Computed values

Within r²SCAN, a substitutional fluorine impurity (F_O) in an amorphous oxide of Ga and Zn in the atomic ratio 1:1 (at an O site originally bonded to Ga at 1.86 Å, Ga at 1.87 Å, Zn at 1.93 Å) (remark: a learned potential made the glass; not checked against measurements; one site in one model) is found to have an O-vacancy filling reaction energy vs. ½F2 (q_empty = 0, q_filled = +1, EF at CBM, favorable below zero) of -4.13 eV and an O-vacancy filling reaction energy vs. ½F2 (q_empty = +2, q_filled = +1, EF at CBM, favorable below zero) of -4.91 eV.